Computed values

an adlayer of SiF on Mo(110) (1.12 nm² cell) was studied in r2SCAN+rVV10//rev-vdW-DF2 (remark: at best metastable in rev-vdW-DF2), where its ΔE_f per adsorbate at θ = 14.3 nm⁻² (ref. HF(g), SiH₄(g), H₂(g)) equals -2.14 eV.
an adlayer of atomic N on Mo/Si-terminated tetragonal MoSi2(110) (1.25 nm² cell) was studied in rev-vdW-DF2 (remark: not checked against measurements; the surface itself rearranges; at best metastable in rev-vdW-DF2; lies above a mixture of thinner and denser layers in rev-vdW-DF2; may be far too high, as forms that rebuild the surface were set aside), where its E_form per adsorbate (mean, 11.2 nm⁻², N₂(g) reference) equals -0.46 eV.
an adlayer of atomic F on Ir(111) (1.03 nm² cell) was studied in optB88-vdW//rev-vdW-DF2, where its E_form per adsorbate (mean, 13.6 nm⁻², F₂(g) reference) equals -2.43 eV, its E_form per adsorbate (mean, 15.5 nm⁻², F₂(g) reference) equals -2.43 eV and its E_form per adsorbate (mean, 17.4 nm⁻², F₂(g) reference) equals -2.06 eV.
Within r2SCAN+rVV10//rev-vdW-DF2, an adlayer of Cp on Si-terminated MnP-type RhSi(011) (axes b < a < c) (1.58 nm² cell) (remark: not checked against measurements) is found to have an integral formation energy per adsorbate at 5.1 nm⁻², CH₄(g)/H₂(g) references of 6.21 eV.
Within r2SCAN+rVV10//rev-vdW-DF2, CH₃O overlayer on δ-Ni₂Si(100) with Ni termination (Miller indices for b < a < c) (1.05 nm² cell) (remark: not checked against measurements; the surface itself rearranges; at best metastable in rev-vdW-DF2) is found to have a ΔE_f per adsorbate at θ = 11.5 nm⁻² (ref. CH₄(g), H₂O(g), H₂(g)) of 1.13 eV.
Within RPBE//rev-vdW-DF2, chlorine adatom layer on the silicon-terminated Mo₃Si(110) surface (1.35 nm² cell) (remark: not checked against measurements; the surface itself rearranges; at best metastable in rev-vdW-DF2; may be far too high, as forms that rebuild the surface were set aside) is found to have an E_form per adsorbate (mean, 13.3 nm⁻², Cl₂(g) reference) of -0.84 eV.
an adlayer of atomic C on Ni(111) (0.85 nm² cell) was studied in optB88-vdW//rev-vdW-DF2 (remark: not checked against measurements; the surface itself rearranges), where its integral formation energy per adsorbate at 9.4 nm⁻², CH₄(g)/H₂(g) references equals 1.65 eV.
bromine adatom layer on the aluminum-terminated Al₃Ta(110) surface (1.4 nm² cell) was studied in optB88-vdW//rev-vdW-DF2 (remark: not checked against measurements; the surface itself rearranges; may be far too high, as forms that rebuild the surface were set aside), where its E_form per adsorbate (mean, 7.9 nm⁻², Br₂(g) reference) equals -1.97 eV, its E_form per adsorbate (mean, 8.6 nm⁻², Br₂(g) reference) equals -1.88 eV and its E_form per adsorbate (mean, 10.0 nm⁻², Br₂(g) reference) equals -1.70 eV.
Ru(101̄5) bearing a Cp adlayer (1.69 nm² cell) was studied in RPBE//rev-vdW-DF2 (remark: not checked against measurements; a forced packing, past saturation), where its integral formation energy per adsorbate at 4.7 nm⁻², CH₄(g)/H₂(g) references equals 6.89 eV.
CH₃O-covered Ru/Si-terminated RuSi(110) in the CsCl structure (0.97 nm² cell) was studied in r2SCAN+rVV10//rev-vdW-DF2 (remark: not checked against measurements), where its ΔE_f per adsorbate at θ = 1.0 nm⁻² (ref. CH₄(g), H₂O(g), H₂(g)) equals 0.73 eV, its ΔE_f per adsorbate at θ = 2.1 nm⁻² (ref. CH₄(g), H₂O(g), H₂(g)) equals 0.62 eV, its ΔE_f per adsorbate at θ = 4.1 nm⁻² (ref. CH₄(g), H₂O(g), H₂(g)) equals 0.65 eV, its ΔE_f per adsorbate at θ = 5.1 nm⁻² (ref. CH₄(g), H₂O(g), H₂(g)) equals 0.66 eV, its ΔE_f per adsorbate at θ = 6.2 nm⁻² (ref. CH₄(g), H₂O(g), H₂(g)) equals 0.66 eV and its ΔE_f per adsorbate at θ = 8.2 nm⁻² (ref. CH₄(g), H₂O(g), H₂(g)) equals 0.73 eV.
an adlayer of MeCp on Sc/Si-terminated ScSi(010) (axes c < a < b) (1.16 nm² cell) was studied in RPBE//rev-vdW-DF2 (remark: not checked against measurements), where its integral formation energy per adsorbate at 0.9 nm⁻², CH₄(g)/H₂(g) references equals 6.03 eV, its integral formation energy per adsorbate at 1.7 nm⁻², CH₄(g)/H₂(g) references equals 6.09 eV, its integral formation energy per adsorbate at 2.6 nm⁻², CH₄(g)/H₂(g) references equals 6.52 eV, its integral formation energy per adsorbate at 3.4 nm⁻², CH₄(g)/H₂(g) references equals 6.98 eV and its integral formation energy per adsorbate at 4.3 nm⁻², CH₄(g)/H₂(g) references equals 7.34 eV.
an adsorbate layer of CN on NiSi₂(111) with Si termination (1.15 nm² cell) was studied in optB88-vdW//rev-vdW-DF2 (remark: not checked against measurements; the surface itself rearranges; lies above a mixture of thinner and denser layers in rev-vdW-DF2; may be far too high, as forms that rebuild the surface were set aside), where its ΔE_f per adsorbate at θ = 11.3 nm⁻² (ref. CH₄(g), NH₃(g), H₂(g)) equals 2.79 eV and its ΔE_f per adsorbate at θ = 14.8 nm⁻² (ref. CH₄(g), NH₃(g), H₂(g)) equals 2.84 eV.
Within optB88-vdW//rev-vdW-DF2, an adsorbate layer of SiF on CoSi₂(111) with Si termination (1.12 nm² cell) (remark: not checked against measurements) is found to have a ΔE_f per adsorbate at θ = 0.9 nm⁻² (ref. HF(g), SiH₄(g), H₂(g)) of -1.57 eV, a ΔE_f per adsorbate at θ = 3.6 nm⁻² (ref. HF(g), SiH₄(g), H₂(g)) of -1.70 eV, a ΔE_f per adsorbate at θ = 5.4 nm⁻² (ref. HF(g), SiH₄(g), H₂(g)) of -1.68 eV, a ΔE_f per adsorbate at θ = 8.1 nm⁻² (ref. HF(g), SiH₄(g), H₂(g)) of -1.63 eV, a ΔE_f per adsorbate at θ = 9.0 nm⁻² (ref. HF(g), SiH₄(g), H₂(g)) of -1.55 eV and a ΔE_f per adsorbate at θ = 9.9 nm⁻² (ref. HF(g), SiH₄(g), H₂(g)) of -1.48 eV.
Within optB88-vdW//rev-vdW-DF2, an adlayer of atomic Si on Si/Ti-terminated C54-TiSi2(131) (axes a < b < c) (1.11 nm² cell) (remark: not checked against measurements) is found to have an integral formation energy per adsorbate at 0.9 nm⁻², SiH₄(g)/H₂(g) references of -0.71 eV, an integral formation energy per adsorbate at 2.7 nm⁻², SiH₄(g)/H₂(g) references of -0.66 eV, an integral formation energy per adsorbate at 8.1 nm⁻², SiH₄(g)/H₂(g) references of -0.29 eV, an integral formation energy per adsorbate at 10.9 nm⁻², SiH₄(g)/H₂(g) references of -0.26 eV, an integral formation energy per adsorbate at 13.6 nm⁻², SiH₄(g)/H₂(g) references of -0.24 eV and an integral formation energy per adsorbate at 16.3 nm⁻², SiH₄(g)/H₂(g) references of -0.11 eV.
OH adsorbed on Al/Sc-terminated Al₃Sc(111) (1.16 nm² cell) was studied in optB88-vdW//rev-vdW-DF2 (remark: not checked against measurements), where its integral formation energy per adsorbate at 0.9 nm⁻², H₂O(g)/H₂(g) references equals -1.59 eV, its integral formation energy per adsorbate at 3.4 nm⁻², H₂O(g)/H₂(g) references equals -1.54 eV, its integral formation energy per adsorbate at 6.9 nm⁻², H₂O(g)/H₂(g) references equals -1.53 eV, its integral formation energy per adsorbate at 10.3 nm⁻², H₂O(g)/H₂(g) references equals -1.49 eV and its integral formation energy per adsorbate at 13.8 nm⁻², H₂O(g)/H₂(g) references equals -1.44 eV.
Within r2SCAN+rVV10//rev-vdW-DF2, an adlayer of atomic Ta on N-terminated ε-TaN(10-11) (1.12 nm² cell) (remark: not checked against measurements; at best metastable in rev-vdW-DF2) is found to have an average formation energy per adsorbed species at 15.2 per square nanometre, referred to solid tantalum of 0.61 eV and an average formation energy per adsorbed species at 16.1 per square nanometre, referred to solid tantalum of 0.83 eV.
Within RPBE//rev-vdW-DF2, SiCl adlayer/HfSi(210) (Si-terminated, b < c < a) (1.07 nm² cell) (remark: not checked against measurements) is found to have a ΔE_f per adsorbate at θ = 0.9 nm⁻² (ref. SiH₄(g), HCl(g), H₂(g)) of -0.73 eV, a ΔE_f per adsorbate at θ = 3.7 nm⁻² (ref. SiH₄(g), HCl(g), H₂(g)) of -0.78 eV, a ΔE_f per adsorbate at θ = 4.7 nm⁻² (ref. SiH₄(g), HCl(g), H₂(g)) of -0.74 eV, a ΔE_f per adsorbate at θ = 6.5 nm⁻² (ref. SiH₄(g), HCl(g), H₂(g)) of -0.67 eV, a ΔE_f per adsorbate at θ = 9.4 nm⁻² (ref. SiH₄(g), HCl(g), H₂(g)) of -0.43 eV and a ΔE_f per adsorbate at θ = 11.2 nm⁻² (ref. SiH₄(g), HCl(g), H₂(g)) of -0.17 eV.
Within rev-vdW-DF2, an overlayer of fluorine adatoms on the ZrSi₂(021) slab terminated by Si (bulk axes c < a < b) (0.92 nm² cell) (remark: not checked against measurements; the surface itself rearranges) is found to have an E_form per adsorbate (mean, 6.6 nm⁻², F₂(g) reference) of -4.12 eV, an E_form per adsorbate (mean, 10.9 nm⁻², F₂(g) reference) of -4.06 eV and an E_form per adsorbate (mean, 13.1 nm⁻², F₂(g) reference) of -4.03 eV.
an adlayer of atomic N on Hf/N-terminated HfN(100) (1.03 nm² cell) was studied in r2SCAN+rVV10//rev-vdW-DF2 (remark: not checked against measurements; the surface itself rearranges; the program warned about an electronic state), where its E_form per adsorbate (mean, 3.9 nm⁻², N₂(g) reference) equals 0.04 eV, its E_form per adsorbate (mean, 10.7 nm⁻², N₂(g) reference) equals 0.28 eV and its E_form per adsorbate (mean, 11.7 nm⁻², N₂(g) reference) equals 0.41 eV.
Within rev-vdW-DF2, MeC(NMe)2 adsorbed on the Al/Co-terminated CoAl(110) surface (1.6 nm² cell, Me-amd: N,N'-dimethylacetamidinate) (remark: not checked against measurements; the surface itself rearranges; a forced packing, past saturation; the program warned about an electronic state) is found to have a ΔE_f per adsorbate at θ = 4.4 nm⁻² (ref. CH₄(g), NH₃(g), H₂(g)) of 3.92 eV.
acac-covered Rh(111) (1.01 nm² cell, acac: acetylacetonate) was studied in r2SCAN+rVV10//rev-vdW-DF2 (remark: not checked against measurements; the slab's lower magnetic state isn't used), where its ΔE_f per adsorbate at θ = 1.0 nm⁻² (ref. CH₄(g), H₂O(g), H₂(g)) equals 4.42 eV, its ΔE_f per adsorbate at θ = 2.0 nm⁻² (ref. CH₄(g), H₂O(g), H₂(g)) equals 4.32 eV, its ΔE_f per adsorbate at θ = 3.0 nm⁻² (ref. CH₄(g), H₂O(g), H₂(g)) equals 4.69 eV, its ΔE_f per adsorbate at θ = 4.0 nm⁻² (ref. CH₄(g), H₂O(g), H₂(g)) equals 5.19 eV and its ΔE_f per adsorbate at θ = 5.0 nm⁻² (ref. CH₄(g), H₂O(g), H₂(g)) equals 5.56 eV.
Within RPBE//rev-vdW-DF2, an adsorbate layer of OH on NbSi₂(101̄2) with Si termination (1.53 nm² cell) (remark: not checked against measurements; the surface itself rearranges; at best metastable in rev-vdW-DF2; may be far too high, as forms that rebuild the surface were set aside) is found to have an integral formation energy per adsorbate at 19.6 nm⁻², H₂O(g)/H₂(g) references of -0.34 eV.
an adlayer of atomic B on Co(0001) (0.85 nm² cell) was studied in RPBE//rev-vdW-DF2 (remark: not checked against measurements; lies above a mixture of thinner and denser layers in rev-vdW-DF2), where its integral formation energy per adsorbate at 4.7 nm⁻², BH₃(g)/H₂(g) references equals -0.58 eV and its integral formation energy per adsorbate at 7.1 nm⁻², BH₃(g)/H₂(g) references equals -0.75 eV.
the (001) facet of θ-CuAl₂, Al-terminated, with adsorbed CH (1.46 nm² cell) was studied in r2SCAN+rVV10//rev-vdW-DF2 (remark: not checked against measurements; the surface itself rearranges), where its integral formation energy per adsorbate at 2.7 nm⁻², CH₄(g)/H₂(g) references equals 0.69 eV, its integral formation energy per adsorbate at 5.5 nm⁻², CH₄(g)/H₂(g) references equals 0.67 eV, its integral formation energy per adsorbate at 6.2 nm⁻², CH₄(g)/H₂(g) references equals 0.79 eV, its integral formation energy per adsorbate at 6.8 nm⁻², CH₄(g)/H₂(g) references equals 0.87 eV, its integral formation energy per adsorbate at 8.2 nm⁻², CH₄(g)/H₂(g) references equals 1.00 eV and its integral formation energy per adsorbate at 8.9 nm⁻², CH₄(g)/H₂(g) references equals 1.06 eV.
an atomic C overlayer on Si-terminated IrSi(011), with axes b < a < c (1.57 nm² cell) was studied in RPBE//rev-vdW-DF2 (remark: not checked against measurements), where its integral formation energy per adsorbate at 0.6 nm⁻², CH₄(g)/H₂(g) references equals 3.12 eV and its integral formation energy per adsorbate at 2.5 nm⁻², CH₄(g)/H₂(g) references equals 3.02 eV.
Within rev-vdW-DF2, Cl/NiAl(110) adlayer system with atomic Cl on the mixed Al/Ni termination (0.94 nm² cell) (remark: not checked against measurements; lies above a mixture of thinner and denser layers in rev-vdW-DF2) is found to have an E_form per adsorbate (mean, 3.2 nm⁻², Cl₂(g) reference) of -1.94 eV, an E_form per adsorbate (mean, 4.3 nm⁻², Cl₂(g) reference) of -1.96 eV, an E_form per adsorbate (mean, 5.3 nm⁻², Cl₂(g) reference) of -1.98 eV and an E_form per adsorbate (mean, 7.5 nm⁻², Cl₂(g) reference) of -2.00 eV.
Within optB88-vdW//rev-vdW-DF2, a cyclopentadienyl (Cp) adlayer on N/Ti-terminated TiN(100) (1.34 nm² cell) (remark: not checked against measurements) is found to have an integral formation energy per adsorbate at 0.7 nm⁻², CH₄(g)/H₂(g) references of 4.63 eV, an integral formation energy per adsorbate at 1.5 nm⁻², CH₄(g)/H₂(g) references of 4.61 eV, an integral formation energy per adsorbate at 2.2 nm⁻², CH₄(g)/H₂(g) references of 4.58 eV, an integral formation energy per adsorbate at 3.0 nm⁻², CH₄(g)/H₂(g) references of 4.67 eV, an integral formation energy per adsorbate at 3.7 nm⁻², CH₄(g)/H₂(g) references of 5.13 eV and an integral formation energy per adsorbate at 4.5 nm⁻², CH₄(g)/H₂(g) references of 5.52 eV.
Within optB88-vdW//rev-vdW-DF2, atomic chlorine adsorbed as a layer on Pt(111) (1.29 nm² cell) is found to have an E_form per adsorbate (mean, 10.1 nm⁻², Cl₂(g) reference) of -1.05 eV, an E_form per adsorbate (mean, 10.9 nm⁻², Cl₂(g) reference) of -0.96 eV and an E_form per adsorbate (mean, 14.8 nm⁻², Cl₂(g) reference) of -0.47 eV.
CH₃C adlayer/TiSi(210) (Si-terminated, b < c < a) (0.97 nm² cell) was studied in optB88-vdW//rev-vdW-DF2 (remark: not checked against measurements; the surface itself rearranges), where its integral formation energy per adsorbate at 10.3 nm⁻², CH₄(g)/H₂(g) references equals 2.41 eV.
an adlayer of TiCp on Al-terminated γ-TiAl(110) (1.37 nm² cell) was studied in r2SCAN+rVV10//rev-vdW-DF2 (remark: not checked against measurements; at best metastable in rev-vdW-DF2; the energy of spin polarization is rev-vdW-DF2's; the slab's lower magnetic state isn't used), where its ΔE_f per adsorbate at 5.1 nm^-2 vs. Ti(s), CH₄(g), H₂(g), mean equals 5.44 eV.
CH₃C adsorbed on Al/Rh-terminated RhAl(110) (1.01 nm² cell) was studied in optB88-vdW//rev-vdW-DF2 (remark: not checked against measurements), where its integral formation energy per adsorbate at 1.0 nm⁻², CH₄(g)/H₂(g) references equals 2.24 eV, its integral formation energy per adsorbate at 2.0 nm⁻², CH₄(g)/H₂(g) references equals 2.28 eV, its integral formation energy per adsorbate at 4.0 nm⁻², CH₄(g)/H₂(g) references equals 2.37 eV, its integral formation energy per adsorbate at 4.9 nm⁻², CH₄(g)/H₂(g) references equals 2.39 eV, its integral formation energy per adsorbate at 5.9 nm⁻², CH₄(g)/H₂(g) references equals 2.48 eV and its integral formation energy per adsorbate at 6.9 nm⁻², CH₄(g)/H₂(g) references equals 2.54 eV.
Br adatom overlayer on Si-terminated WSi₂(112) (tetragonal phase) (1.24 nm² cell) was studied in RPBE//rev-vdW-DF2 (remark: not checked against measurements; the surface itself rearranges), where its E_form per adsorbate (mean, 5.6 nm⁻², Br₂(g) reference) equals -1.48 eV, its E_form per adsorbate (mean, 6.4 nm⁻², Br₂(g) reference) equals -1.34 eV, its E_form per adsorbate (mean, 8.0 nm⁻², Br₂(g) reference) equals -1.12 eV and its E_form per adsorbate (mean, 9.6 nm⁻², Br₂(g) reference) equals -0.89 eV.